| Formula | Case | Functional | Remark | Result |
|---|---|---|---|---|
| SiBr(CH3)3* → SiBr(CH3)2* + CH3* on Mo(110) | - | optB88-vdW//rev-vdW-DF2 | not checked against measurements | reaction energy (each species adsorbed separately) 0.84 eV |
| elementary step CH3C(CH)C(CH2)CH3* + * → CH3C(C)C(CH2)CH3* + H* on Ru(10-15) | - | optB88-vdW//rev-vdW-DF2 | not checked against measurements | reaction energy (each species adsorbed separately) -0.77 eV |
| methylated amorphous SiO2 (a model of SiOCH), with 2.8 Si-CH3 and 1.4 OH per nm² | reaction EtSH → SEt* + H* (by S-H scission, opening one of the surface's Si-O bonds; EtSH = ethanethiol), 1.45 nm² cell | ωB97M-V//r2SCAN+rVV10 with a CCSD(T) cluster correction | not checked against measurements; one patch of a glass that a learned potential made; the slab may have a lower form | reaction energy (from the separated reactants to the adsorbed products) -0.32 eV |
| the reaction HI* + O* → OH* + I* on Ru/Si-terminated CsCl-type RuSi(110) | - | optB88-vdW//rev-vdW-DF2 | not checked against measurements | reaction energy (each species adsorbed separately) -1.31 eV |
| SiFN(CH3)2* → N(CH3)2* + SiF* on TiSi2(021) (C49, Si-term., a < c < b) | - | rev-vdW-DF2 | not checked against measurements | reaction energy (each species adsorbed separately) -0.41 eV |